Simulation summary

Calculations on VZr2N2 (space group C2/m, no. 12) with PBEsol+DMFT yield a highest long-lived on-site d-electron moment in the paramagnetic (PM) phase of 0.231 Bohr magnetons, a largest instantaneous d-electron local moment of 1.788 Bohr magnetons and a mass enhancement m*/m of 1.205.

With DFT (PBEsol), we obtain for neutral interstitial N in AlInScN3 (space group P3m1, no. 156) (48-atom cell) a net spin magnetic moment per cell of 1 Bohr magnetons and a maximum atom-resolved spin moment of 0.345 Bohr magnetons.